Simulation summary

Crystal & Symmetry & Case & Functional & Remark & Formation energy per atom [eV per atom] & experimental value \\
\hline
hexagonal AgAuGa2O4 & P-6m2 & - & MACE-MPA-0 (machine-learned potential) & - & -1.33 & - \\
tetragonal BaSnO2S & P4/mmm & - & r2SCAN+D3(BJ) & - & -1.90 & - \\
tetragonal MnFe2Ni3 & P4/mmm & - & DFT (PBE) & - & -0.02 & - \\
trigonal CuZn2O3 & P3m1 & - & DFT-LDA & - & -1.34 & - \\
FeZnO2 & P-6m2 & - & DFT-LDA & not the ground state & -1.22 & - \\
α-Ga2O3 & - & - & SevenNet-l3i5 (machine-learned potential) & - & -1.82 & Ga2O3 (C2/m): formation enthalpy -1080 kJ/mol, or -2.24 eV/atom (298 K) \\
orthorhombic ordered Mg0.25Zn0.75S & Pmm2 & - & DFT (PBE) & - & -0.95 & - \\
Pt2SnSi & Pmn21 & - & DFT (PBEsol) & - & -0.63 & - \\
monoclinic ordered InP0.375As0.625 & Pm & - & PBEsol+D3 & doubtful: it includes the strain energy of another functional's geometry & -0.20 & - \\
rhombohedral GaAlO3 & R3m & - & DFT-LDA & doubtful: it includes the strain energy of another functional's geometry & -2.63 & - \\
hexagonal ordered Cd0.5Hg0.5Te & P-6m2 & initially P-6m2 & PET-MAD-S 1.6 (machine-learned potential) & - & -0.25 & - \\
cubic AgCu2Al & F-43m & - & DFT-LDA & - & -0.10 & - \\
MoAg & P-6m2 & - & DFT (PBE) & - & 0.52 & - \\
orthorhombic Pb6C5Ge & Pmm2 & - & optB86b-vdW & doubtful: it includes the strain energy of another functional's geometry & 1.33 & - \\
rhombohedral TiCr3O6 & R3 & - & DFT-LDA & doubtful: it includes the strain energy of another functional's geometry & -2.52 & - \\
monoclinic LaLuSe3 & C2/m & - & DFT (r2SCAN) & - & -2.10 & - \\